Calculations on NaNi3O4 (P-1) with r2SCAN yield a density of 5.90 g/cm³, an energy above competing phases of 30 meV/atom, a cohesive energy of 4.55 eV/atom and a states at Fermi level of 0.29 per eV per atom. With r²SCAN+rVV10, we obtain for chalcopyrite AgGaSe2 a density of 5.68 g/cm³, an energy above competing phases of -29 meV/atom and a cohesive energy of 3.40 eV/atom. In the lab, it shows a density of 5.84 g/cm³ (chalcopyrite, X-ray) and a cohesive energy of 3.651 eV per atom (mass spectrometry). Calculations on WRu2 (I4_1/amd) with r2SCAN yield a density of 14.91 g/cm³, an energy above competing phases of 55 meV/atom, a cohesive energy of 6.84 eV/atom and a states at Fermi level of 0.72 per eV per atom. With r2SCAN, we obtain for MoPd12 (Im-3) a density of 11.32 g/cm³, an energy above competing phases of 78 meV/atom, a cohesive energy of 4.20 eV/atom and a states at Fermi level of 0.86 per eV per atom. Calculations on NiAs-type NiBi (P63/mmc) with r²SCAN+rVV10 yield a density of 11.73 g/cm³, an energy above competing phases of 4 meV/atom, a cohesive energy of 3.73 eV/atom and a states at Fermi level of 0.62 per eV per atom. With r2SCAN, we obtain for Nd2IrCu (P2_1/m) a density of 9.71 g/cm³, an energy above competing phases of -13 meV/atom and a states at Fermi level of 0.67 per eV per atom. Calculations on 1T-Nb2CS2 with r²SCAN+rVV10 yield a density of 5.41 g/cm³, a cohesive energy of 6.53 eV/atom and a states at Fermi level of 0.289 per eV per atom. Calculations on ScZr2Bi (Cmcm) with r²SCAN+rVV10 yield a density of 7.52 g/cm³, an energy above competing phases of -22 meV/atom, a cohesive energy of 5.15 eV/atom and a states at Fermi level of 0.90 per eV per atom.